Calculated properties

Crystal	Space group	Method	Result
ordered Ba0.5Ca0.5Ge2	Immm, orthorhombic	r2SCAN meta-GGA	5p-projected electron count per Ba site in the occupied bands 6.0; EF-referenced center of mass of the occupied Ba 5p partial DOS -13.74 eV; 4s-projected electron count per Ge site in the occupied bands 1.5; EF-referenced center of mass of the occupied Ge 4s partial DOS -8.51 eV; 4p-projected electron count per Ge site in the occupied bands 3.1; EF-referenced center of mass of the occupied Ge 4p partial DOS -3.03 eV
MnTlNaCl5	C2/c, monoclinic	r2SCAN+U+rVV10	6s-projected electron count per Tl site in the occupied bands 1.9; occupied Tl 6s band centre relative to the VBM -2.80 eV; 6p-projected electron count per Tl site in the occupied bands 0.7; 3d-projected electron count per Mn site in the occupied bands 5.1; occupied Mn 3d band centre relative to the VBM -3.68 eV; 3p-projected electron count per Cl site in the occupied bands 5.5